Calculated properties

Compound	Case	Functional	Result
alpha-Ga2O3	substitutional Zn on the Ga site, charge state -1	HSE06	on-site force constant of Zn (softest direction) 7.6 eV/Å²; on-site force constant of Zn (intermediate direction) 13.4 eV/Å²; on-site force constant of Zn (stiffest direction) 13.4 eV/Å²
c-Si	Zn in an interstitial position, defect charge +1, spin magnetic moment 1 μB	HSE06	on-site force constant of Zn (in any direction) 5.7 eV/Å²